First-principles data

DD-r²SCAN gives the (Sc_Hf + Cu_i) complex in m-HfO2 (in its lowest form at each charge) (remark: the supercell may bias an open shell's anisotropy; not checked against measurements) a lowest principal elastic dipole moment at charge +1 and EF = Ev (positive sign: defect expands the lattice) of -0.1 eV, a median eigenvalue of Pij for q = +1 and EF = Ev (positive = lattice expansion) of 6.9 eV and a highest elastic dipole principal value for the defect with charge +1, Fermi level at the top of the valence band (expansion positive) of 12.2 eV.
HSE06 hybrid DFT gives the (Sn_Ga + H_i) complex in wurtzite GaN (in its lowest form at each charge) (remark: the pair may not be bound; not checked against measurements) a lowest principal elastic dipole moment at charge +2 and EF = Ev (positive sign: defect expands the lattice) of 10.8 eV, a median eigenvalue of Pij for q = +2 and EF = Ev (positive = lattice expansion) of 13.7 eV and a highest elastic dipole principal value for the defect with charge +2, Fermi level at the top of the valence band (expansion positive) of 17.7 eV.